{"compound": "hydroxylated monoclinic ZrO2(-111), with 4.5 bridging OH per nm²", "system": "C atom (in CH3AlCl; bonded to 3 H and Al) of the adsorbed product of the step O-H* + AlMe2Cl → O-AlMeCl* + CH4, coverage 0.75 per nm²", "method": "r2SCAN+rVV10", "remark": "the product may have lower forms", "shortest C-H bond distance [Å]": 1.09, "max. C-H bond distance [Å]": 1.10, "C–Al bond length [Å]": 1.95, "z coordinate relative to the highest non-hydrogen atom of the slab without adsorbate [Å]": 1.7}
{"compound": "hydrolysis of Si-O in SiH₃-OH by water with H₃PO₄ assisting, in aqueous solution", "system": "3 further explicit waters, etchant at 1 mol/L, associative path", "method": "LC-ωPBE-D3(BJ)/SMD//B3LYP-D4", "remark": "this method missed its lab check", "effective activation Gibbs energy at 25 °C (maximum rise above the lowest preceding minimum, reactants included) [kJ/mol]": 54.0, "log10 k (Eyring, per bond, k in s⁻¹, 25 °C, 1 M etchant)": 3.3}
{"compound": "α-cristobalite SiO₂(101) slab bearing 4.9 single silanols (≡Si-OH) per square nanometer of surface", "system": "band of the rock of CH3 bonded to Si (mixed with the antisymmetric Si-C stretch of CH3 bonded to Si; the 2nd highest in wavenumber of 3 such; 2 modes per cell) at the reacting site before the step O-SiMe3* + SiH2Cl2 → O-SiH2Cl* + SiMe3Cl (earlier: SiMe3(NMe2) binds at O-H and loses NMe2 as HNMe2), 1.6 nm² cell", "method": "DFT-PBEsol", "remark": "not checked against measurements; rough, from few k-points", "in-plane IR intensity per cell (x + y) [km/mol]": 96}
{"compound": "HfSiO4", "space_group": "I41/amd", "system": "F on O's site next to interstitial H, charge -1, spin 1/2, about C1 symmetry, nucleus: Si with 4 O at 1.62 to 1.63 Å, 2.98 Å from the atom with the most spin", "method": "DFT-HSE06", "remark": "this charge is never the stable one; the isotropic part lacks core polarization", "²⁹Si Fermi contact term [MHz]": -8.52, "b(²⁹Si) (A∥ = a + 2b) [MHz]": -0.36}
{"compound": "Ga₂O₃ with an amorphous structure", "system": "Ga atom (neighbours O at 1.86, 1.99, 2.02 and 2.03 Å; nearest metal Ga at 2.92 Å; 1.67 Å from the defect) with the most spin in its sphere at an O vacancy holding one H (charge 0; as H on metal; the missing O was bonded to 3 Ga; nearest metals Ga at 1.5 Å, Ga at 1.7 Å, Ga at 2.7 Å, Ga at 2.8 Å and Ga at 3.4 Å)", "method": "DFT-r2SCAN", "remark": "a learned potential made the glass; this form is never the stable one in HSE06", "integrated s spin density within the atom's PAW sphere [electrons]": 0.126, "np↑ − np↓ within the atomic PAW sphere [electrons]": 0.105, "d-projected spin population within the atomic PAW sphere [electrons]": 0.009}
{"compound": "amorphous gallium-zinc oxide (1:2 Ga:Zn)", "system": "Ga atom (neighbours O at 1.83, 1.85, 1.87 and 1.92 Å; nearest metal Ga at 3.13 Å; 2.21 Å from the defect) at interstitial H (charge +1; as a hydroxyl; nearest metals Ga at 2.2 Å, Ga at 2.4 Å, Zn at 2.5 Å, Zn at 2.7 Å and Zn at 2.9 Å)", "method": "DFT-r2SCAN", "remark": "such values missed their lab check; a learned potential made the glass", "⁷¹Ga C_Q [MHz]": 17.1, "asymmetry ηQ of the quadrupole coupling tensor": 0.59}
{"compound": "reaction Ir(EtCp)(CO)2* → Ir(EtCp)(CO)* + CO* on Ir(111)", "method": "harmonic transition-state theory on RPBE//rev-vdW-DF2", "remark": "an adsorbate's ring lies on the surface, and has nearly left its metal", "log10 of the forward rate coefficient in s⁻¹ at 200 °C": 13.0, "log10 of the forward rate coefficient in s⁻¹ at 300 °C": 13.1, "log10 of the forward rate coefficient in s⁻¹ at 400 °C": 13.1}
{"compound": "solid Cu(C14H28N3OS)2 (C14H28N3OS has SMILES CC(C)N(C(=O)N=C([S-])N(C(C)C)C(C)C)C(C)C)", "system": "molecular crystal, space group P-1, 1 formula unit per primitive cell", "method": "PBE0-D4//rev-vdW-DF2", "remark": "the same calculation in rev-vdW-DF2 missed its lab check on differences between like compounds; melting and decomposition are ignored; this method overstates metal-organics' vapor pressures, on average over tenfold; a very soft mode may overstate the entropy and pressure", "decadic logarithm of the saturation pressure p_sat in Pa at 25 °C": -8.4, "decadic logarithm of the saturation pressure p_sat in Pa at 225 °C": 3.6, "decadic logarithm of the saturation pressure p_sat in Pa at 275 °C": 5.2, "decadic logarithm of the saturation pressure p_sat in Pa at 325 °C": 6.5, "T_subl at p_sat = 1 Torr [K]": 460}
{"compound": "layer of adsorbed dimethylacetamidinate ligands on the Al-terminated (101̄1) facet of Ni₂Al₃", "system": "1.93 nm² cell, Me-amd: N,N'-dimethylacetamidinate", "method": "rev-vdW-DF2", "work function Φ at 3.6 nm⁻² [eV]": 1.76, "Δq_Bader per adsorbate (mean, negative for electron gain) at 3.6 nm⁻² [e]": -1.01}
{"compound": "rs-AlN with 25 cation% Mg and 25 cation% Zr", "system": "stress-free, one quasi-random Al24Mg12Zr12N48 cell", "method": "HSE06 on r2SCAN+rVV10 geometries", "remark": "not checked against measurements", "VBM relative to wurtzite, aligned at the anions [eV]": -0.17, "CBM offset from the wurtzite phase with alignment at the anions [eV]": -0.64}
{"compound": "single Cl atom adsorbed on a free-standing 2H-WS₂ monolayer at +4% biaxial strain", "method": "dielectric-dependent range-separated hybrid r2SCAN", "thermodynamically stable charge state with the Fermi level at mid-gap [e]": 0.00, "upper end of the range of stable charges [e]": 1, "lowest thermodynamically stable charge state [e]": -1}
{"compound": "amorphous indium-gallium oxide (3:1 In:Ga)", "system": "In atom (with a share of the trapped electrons; neighbours O at 2.10, 2.15 and 2.21 Å; nearest metal In at 3.07 Å; 2.59 Å from the defect) at interstitial H (charge -1; as a hydroxyl; nearest metals In at 2.6 Å, In at 2.6 Å, In at 2.9 Å, In at 3.2 Å and In at 3.5 Å)", "method": "LAK ΔSCF on r2SCAN geometries", "remark": "not checked against measurements; a learned potential made the glass; metals trap two of the electrons, and in HSE06 such forms are almost never as stable as charge +1; without the cell's charged background, about 0.2 eV higher per unit of positive charge", "ΔEB(In 3d) with respect to the pristine-film In average [eV]": 0.11}